Calculated properties

| crystal | space group | method | calculated onset above band gap [eV] | onset of direct absorption at 10 per μm [eV] | direct absorption at 589 nm [per μm] | efficiency of an ideal solar cell 0.5 μm thick by direct absorption [%] |
|---|---|---|---|---|---|---|
| Ra3Am2O5Te | Pmmm | r2SCAN shifted to the HSE06 gap | 0.68 | 4.57 | 0.00 | 4.4 |
| BaCu2GeS4 | P3121 | r2SCAN shifted to the HSE06 gap | 0.05 | 3.00 | 0.00 | 13.2 |